Computed values

fluorinated m-HfO2(-111) at a coverage of 18.3 F atoms nm⁻², Mo atom (bonded to O and 4 Cl, and to F of the surface) of intact adsorbed MoOCl4, adsorbed at a surface density of 0.76 × 10¹⁴ per cm²
functional: r2SCAN ΔSCF on r2SCAN+rVV10 geometries
remark: not checked against measurements; the surface is metastable, as it has a lower form; less sure for a transition metal in a compound
Mo 3d5/2 binding energy shift vs. gaseous MoOCl4 (reference Mo bonded to O and 4 Cl): -0.96 eV
Mo 3d5/2 CLS, initial-state component, relative to Mo bonded to O and 4 Cl in MoOCl4(g): -0.11 eV
final-state component of the Mo 3d5/2 core-level shift (CLS) vs. Mo bonded to O and 4 Cl in gas-phase MoOCl4: -0.85 eV

breaking of the Si-O bond in a cluster model of SiO2, Si(OH)3-OSi(OH)2F, on reaction with F⁻ in the aqueous phase, with 3 extra explicit water molecules and 1 M etchant, via an associative route
functional: LC-ωPBE-D3(BJ)/SMD//B3LYP-D4
remark: this method missed its lab check
overall free-energy barrier ΔG‡ (25 °C, largest climb from the reactants or any earlier minimum): 53.2 kJ mol⁻¹
log10 of the pseudo-first-order Eyring rate constant per bond in s⁻¹ at 25 °C and 1 mol/L etchant: 3.5

amorphous As2Se3, reaction As-Se + HF → As-F + H-Se of one molecule with one As-Se bond, at one 2.4 Å bond picked as typical, with the attacked As bonded to 3 Se, and the leaving Se to 2 As at an angle of 100° to the bond
functional: PBE0-D3(BJ) on r2SCAN+rVV10 geometries
remark: the same calculation in r2SCAN+rVV10 missed its lab check on reaction energies; a learned potential made the glass
energy change on reaction, starting from the free gas and the gas-free glass (negative when favoured): 0.52 eV

bare GaN(10-10) surface, surface Ga atom (bonded to 3 N, and to Cl of the adsorbate; 0.1 Å below the adsorbate-free surface's top heavy atom; one of 2 alike) beside reacted Si2Cl6 (split into Cl4Si2 (on Ga and N) and 2 × Cl (on Ga)), adsorbed at a surface density of 1.01 × 10¹⁴ per cm²
functional: r2SCAN on r2SCAN+rVV10 geometries
remark: other products may be lower
ground-state Bader charge of Ga: 1.61 e
q_Bader(Ga) with the core hole (hole charge included): 1.84 e
difference between the highest and lowest initial-state Ga 2p3/2 shifts of like atoms: 0.06 eV

a-GaZnO (Ga:Zn = 1:2), O atom (bonded to 2 Ga and 2 Zn; to 1 Ga and 2 Zn without the defect; 2.94 Å from the defect) at interstitial H (charge -1; as a hydroxyl; nearest metals Ga at 2.4 Å, Ga at 2.5 Å, Zn at 2.8 Å, Ga at 2.8 Å and Zn at 3.3 Å)
functional: HSE06 on r2SCAN geometries
remark: such values missed their lab check; a learned potential made the glass; it may ionize in a larger cell; metals trap two of the electrons, and in HSE06 such forms are almost never as stable as charge +1; includes a lasting rearrangement of the glass; the sign means little, as η is near 1
nuclear quadrupole coupling constant C_Q of ¹⁷O: -3.67 MHz

amorphous In-Ga-Zn oxide (In:Ga:Zn = 3:1:1), O atom (bonded to 1 In, 1 Ga and 2 Zn at 1.85 to 2.24 Å), defect-free, quenched sample 5
functional: r2SCAN
remark: such values missed their lab check; a learned potential made the glass
nuclear quadrupole coupling constant C_Q of ¹⁷O: -2.57 MHz
EFG asymmetry parameter η: 0.48

Si3N4 on the polar faces of Al0.25Ga0.75N, Si atom (bonded to 3 N at 1.70 to 1.77 Å and 1 Se at 2.30 Å; bonded to the added Se; 2.1 Å into the amorphous Si3N4 from the interface at the metal face (0001) of Al0.25Ga0.75N) at an N dangling bond (backed by two Si and one Al) with Se in place of the N (charge +2; 1.4 Å into the amorphous Si3N4 from the interface at the metal face (0001) of Al0.25Ga0.75N) in a stack
functional: PBEsol ΔSCF on HSE06 geometries
remark: atoms' shifts narrowly missed their lab check; one small model of the interface; includes a wider rearrangement of the stack; its carriers may lie in a trap of the stack's own; a bond of the stack has broken; the frozen core made Si's shifts 12% too large in test molecules
Si 2p binding energy shift with respect to the same atom without the defect: 0.31 eV
initial-state term of ΔEB(Si 2p) relative to the same atom in the defect-free model: 0.54 eV
final-state component of the Si 2p CLS vs. the same atom in the defect-free cell: -0.23 eV

N on O's site near the interface of Al2O3 on GaN(0001), 1.1 Å into the amorphous Al2O3 from interface 1, the Ga face, (0001), of GaN against Al2O3, at a site bonded to 2 Al + 1 Ga, Fermi level at the VBM of GaN, against N2 molecules and O2 molecules
functional: r2SCAN
remark: one site in one model; includes a wider rearrangement of the stack; its depth differs with its charge; not checked against measurements
formation energy of the +2 charge state: 5.57 eV
formation energy of the +1 charge state: 5.87 eV

In_Al near the a-Al2O3/bixbyite In2O3(001) interface, 1.4 Å into the amorphous Al2O3 from interface 1, at a site bonded to 4 O, Fermi level at the VBM of bixbyite In2O3, against tetragonal In and fcc Al
functional: HISS
remark: one site in one model; not converged with the cell's size; a hybrid's energy for a metal is a doubtful reference; not checked against measurements
formation energy of the 0 charge state: 4.15 eV

gas-phase dissociative ionization e⁻ + Cu(nacnac)(OH2) → Cu(nacnac)⁺ + H2O + 2 e⁻, nacnac: N,N'-dimethyl-2,4-pentanediiminato
functional: PBE0-D3(BJ)//ωB97X-D3(BJ)
remark: not checked against measurements
thermodynamic energy threshold E_thr at 0 K: 6.92 eV

monoclinic ZrO2 (P21/c), As on O's site, on the O site with 4 Zr neighbours at a mean 2.21 Å, net spin 1 μB at charge +4 and 0 μB at charge +3
functional: HSE06
remark: it has rearranged away from the named sites; one charge is never the lowest (negative U); such values missed their lab check
lattice relaxation energy in charge state +4, starting from the relaxed structure of charge state +3: 0.85 eV
Huang–Rhys factor on the q = +4 potential energy surface, starting from the q = +3 structure: 20
effective mode energy in charge state +4, one-dimensional +4/+3 configuration coordinate: 35 meV
lattice relaxation energy in charge state +3, starting from the relaxed structure of charge state +4: 0.88 eV
Huang–Rhys factor on the q = +3 potential energy surface, starting from the q = +4 structure: 20
effective mode energy in charge state +3, one-dimensional +4/+3 configuration coordinate: 36 meV

Al3Pd2 (P-3m1)
functional: PBEsol on rescaled r2SCAN geometries
Fermi-level density of states D(EF) of the bulk crystal: 0.239 states/(eV atom)

5-layer WS2 stack with AbA CaC AbA BcB CaC stacking, site order: bottom to top, uppercase = anion
functional: optB86b-vdW
remark: not checked against measurements; this method probably binds layers somewhat too strongly
interlayer binding energy Eb per interface: 25.10 meV/Å²

prereaction complex for gas-phase formation of RuO(NH2)2F2 and HF from RuO(NH2)F3 and NH3 by protonolysis, S = 0
functional: ωB97X-D3(BJ)
H–F distance (bond formed in the reaction): 2.47 Å
hydrogen-fluorine bond order from Mayer analysis for the bond that the reaction forms: 0.00

single-silanol-terminated (101) surface of α-cristobalite SiO2 with a hydroxyl density of 4.9 nm⁻², etch step (*O)SiF(CH3)2 + HF(g) → *OH + SiF2(CH3)2(g) (HF breaking the last Si-O back bond), cell area 1.63 nm²
functional: rev-vdW-DF2//r2SCAN+rVV10
remark: not checked against measurements
reactant adsorption energy (negative if bound): -0.63 eV
net energy change from isolated reactants to isolated products: -0.05 eV
ΔE_rxn from isolated reactants to adsorbed products (before desorption): -0.49 eV
E_des of the gaseous product: 0.43 eV

rearranged form of amorphous InGaZnO4 with OH, then modified (OH replaced by Cl: 6.9 per nm²), recoil ejection of ZnCl from the surface, kick along the outward normal to the group ZnCl as a whole with ligands that it shared with its neighbours, which has 3 Zn-O, 1 Zn-Cl and 2 Cl-Zn bonds to the surface and whose Zn lies 1.70 Å below the highest atom, 1.16 nm² cell at 0 K, one trajectory after a recoil of 13.2 eV
functional: r2SCAN molecular dynamics
remark: a learned potential made the glass
m(ZnCl) within the atomic spheres at t = 10.25 fs: 0.00 Bohr magnetons
m(ZnCl) within the atomic spheres at t = 21.63 fs: 0.00 Bohr magnetons
m(ZnCl) within the atomic spheres at t = 33.74 fs: 0.00 Bohr magnetons
m(ZnCl) within the atomic spheres at t = 46.46 fs: 0.00 Bohr magnetons
m(ZnCl) within the atomic spheres at t = 59.17 fs: 0.00 Bohr magnetons
m(ZnCl) within the atomic spheres at t = 71.74 fs: 0.00 Bohr magnetons

reaction Mo(C6H6)2* → Mo(C6H6)* + C6H6* on Si-terminated tetragonal MoSi2(112) precovered with 19.4 Mo per nm², supercell area of 1.65 nm²
functional: optB88-vdW//rev-vdW-DF2
remark: the same calculation in rev-vdW-DF2 missed its lab check on clean surfaces' barriers; the surface itself rearranges; an adsorbed state may be short-lived; the barrier may be far too high, as the path may not begin at the reactant's lowest pose; only an estimate, as no saddle converged
Ea from the adsorbed reactant: 1.83 eV

SiH2Cl2/Si-terminated Mo3Si(110) with an Br precoverage of 7.4 nm⁻², supercell area of 1.35 nm²
functional: RPBE//rev-vdW-DF2
remark: the same calculation in rev-vdW-DF2 missed its lab check on clean surfaces; an adsorbed state may be short-lived; it binds differently on the clean surface
ΔΔE_ads vs. clean surface (positive = weaker binding): 1.04 eV

Ru(0001), with a quarter layer of O in hcp hollows (2×2), C atom (bonded to H and C, and to 2 Ru of the surface; one of 2 alike) of intact adsorbed C2H2, coverage 0.99 per nm²
functional: r2SCAN ΔSCF on r2SCAN+rVV10 geometries
remark: not checked against measurements
vacuum-referenced C 1s binding-energy shift ΔEb (adsorbate-free work function φ added) from C attached to H and C in gaseous C2H2: -2.76 eV
initial-state part of the C 1s shift (relative to C bonded to H and C in gaseous C2H2, after adding the adsorbate-free surface's work function): 1.59 eV
final-state (screening) part of the C 1s shift (relative to C bonded to H and C in gaseous C2H2, after adding the adsorbate-free surface's work function): -4.35 eV

a-AlF3, ligand transfer F* + SiHCl(CH3)2 → Cl* + SiHF(CH3)2, which hands Cl to a top Al atom (originally bonded to 5 F), 1.39 nm² supercell
functional: HSE06-D3(BJ)//r2SCAN+rVV10
remark: not checked against measurements; one site of one small amorphous model
energy of the lowest-energy bound state located relative to the separated reactants: -1.53 eV
energy of the separated products relative to the most strongly bound state found: 1.46 eV

bare Cu(100) surface, ordered monolayer of the carboxylic acid C13H10O2 (R-COOH → RCOO* + ½ H2, R = biphenyl-4-yl)
functional: optB88-vdW on rev-vdW-DF2 geometries
remark: this kind of calculation missed its lab check
energetically most favorable coverage on a per-molecule basis (out of 3.94, 4.51 and 5.26): 4.51 molecules/nm²

vacancy on the Si site near the interface of SiO2 on the polar faces of 4H-polytype SiC, model 3, 5.8 Å inside 4H-SiC from interface 1, where its Si face (0001) meets SiO2, site bonded to 4 C
functional: r2SCAN
remark: one site in one model; the defect moves or rebonds away from this site; the same calculation in HSE06 missed its lab check
effective electron correlation energy, U_eff, of the defect in charge state -1: 0.69 eV

Al(N(CH3)2)2F adsorbed on Al-terminated Ni2Al3(10-11)
functional: optB88-vdW//rev-vdW-DF2
remark: the same calculation in rev-vdW-DF2 missed its lab check on binding energies
harmonic free energy of adsorption at 10 Pa and 200 °C: -1.85 eV
harmonic free energy of adsorption at 10 Pa and 300 °C: -1.53 eV
harmonic free energy of adsorption at 10 Pa and 400 °C: -1.21 eV

3C-silicon carbide (F-43m), Cu substitutional on Si, 3C polytype, charge +1, spin 1, about C3v symmetry, nucleus: Si with 4 C at 1.87 to 1.90 Å, 3.13 Å from the atom with the most spin, mean of 3 alike
functional: r2SCAN on HSE06 geometries
remark: the isotropic part lacks core polarization
isotropic HFCC of ²⁹Si: -2.03 MHz
²⁹Si dipolar hyperfine coupling T (A∥ = a_iso + 2T): -0.53 MHz

molybdenum phosphide (P-6m2), interstitial Ir diffusion
functional: r2SCAN
QTAIM charge of Ir in the ground-state configuration: -1.19 e
Ir magnetic moment in the lowest-energy configuration: 0 Bohr magnetons
ΔV_rel (ground state): 23.2 Å^3
minimum Ir-P distance in the ground state: 2.14 Å
minimum Ir-Mo distance in the ground state: 2.63 Å

Ta at the coincidence interface of Cu(111) with Ta-terminated trigonal Ta2N(0001), substitutional on Cu (3.1 Å from the interface plane, one solute per 0.72 nm²), 13:9 commensurate cells, misorientation 13.9°, Ta2N strains -1.2% and -1.2%
functional: r2SCAN
remark: not checked against measurements; an idealized interface, with no sites tried inside the Ta2N
energy change on moving the solute from a substitutional site in bulk Cu to the segregation site: -0.39 eV

gaseous Ti(NHMe)(NMe2)3, name: tris(dimethylamido)(methylamido)titanium
functional: PBE0-D3(BJ)//ωB97X-D3(BJ)
remark: not checked against measurements
vertical ionization potential: 7.19 eV
adiabatic ionization energy: 6.65 eV
EA_adiab: 0.31 eV
vertical electron detachment energy of the anion: 0.82 eV

tetragonal SrTiO3(001) in a reconstructed, hydroxylated SrO-terminated form with OH shared between two Sr and lattice OH, after Cl substitution of 6.6 OH nm⁻², 1.21 nm² supercell
functional: r2SCAN+rVV10
remark: a rebuilt layer, which a real surface needn't reach
mean net Bader charge before modification, lifted surface Sr atoms bonded to 4 added Cl atoms: 1.63 e
mean q_Bader(Sr) after modification, lifted surface Sr bonded to 4 added Cl atoms: 1.64 e
mean intact Sr–O back-bond length prior to modification for a raised surface Sr atom that binds 4 added Cl: 2.569 Å
average post-modification Sr–O bond distance over the unbroken backbonds of lifted surface Sr coordinated to 4 added Cl: 2.539 Å

amorphous Ta2O5 with 4.7 OH per nm², O atom (in C6H19N3OTa; bonded to H and Ta; accepting an H bond from O, donating an H bond to O) of the adsorbed product of the step O-Ta(NMe2)4* + H2O → O-Ta(NMe2)3(OH)* + HNMe2 (earlier: Ta(NMe2)5 binds at O-H and loses NMe2 as HNMe2), coverage 0.79 per nm²
functional: r2SCAN+rVV10
remark: one small patch, and a learned potential made the glass; the surface is metastable, as it has a lower form; the product may have lower forms
bonded O–H distance: 0.97 Å
bonded O–Ta distance: 2.08 Å
r(H···A) as hydrogen-bond acceptor from O–H: 1.39 Å
H···O hydrogen-bond length (as donor): 2.24 Å
z − z(top heavy atom of the adsorbate-free surface): -0.4 Å

polar orthorhombic ZrO2 doped with 3.12% Ca (cation-site basis) with both compensating (1.56%) and uncompensated (3.12%) vacancies on the O sites, zero pressure, single Zr31CaO61 SQS realization, uniform (no nucleation or domain walls) switching through the tetragonal phase
functional: r2SCAN+rVV10
remark: not checked against measurements
ΔEsw (switching barrier): 34.5 meV per formula unit
E_reversed − E_initial (dopants fixed in place): 21.5 meV per formula unit
Ps along c (ΔP/2): 47.0 μC cm⁻²

ordered inverse spinel zinc orthostannate (P4122), Ti substitutional on Zn, substitutional site 4a, coordination number 6 with O ligands, mean bond length at the site 2.13 Å
functional: HSE06
remark: this method missed its lab check on levels
spectral width of the emission at room temperature (h⁺ capture, initial q = +1): 0.70 eV

magnesia (Fm-3m), N substitutional on O, net spin moment: 1 μB for charge +2, 2 μB for charge +1
functional: DD-r2SCAN
remark: one charge is never the lowest (negative U); one vibration describes it poorly; the carrier moves to other atoms on the way, and a lower barrier may exist; such barriers missed their lab check, and real ones can be far lower
electron capture barrier Eb (classical, CCD, initial charge state q = +2): 0.76 eV